Computed values

Ti2NbAl3 (space group Cmmm)
functional: DFT-PBEsol
room-temperature resistivity: 23 micro-ohm cm

Cs2VI3F (space group Immm), +3% uniaxial strain along [010], other dimensions held
functional: DFT-r2SCAN
magnetization M: 0.4 μB/atom